Q: What does GGA-PBE give for HgY [Pm-3m]?
A: The calculated E_g is 0.0 eV.